DFT results

r²SCAN+rVV10 run on As2Se3 (C2/m), P on Se's site, on the 4i site with 3 As neighbours at a mean 2.64 Å finished: shortest P–Se bond length, q = +1 = 2.30 angstrom, displacement of P from the lattice site in charge state +1 = 0.79 angstrom, shortest P–As bond length, q = -1 = 2.37 angstrom, displacement of P from the lattice site in charge state -1 = 0.28 angstrom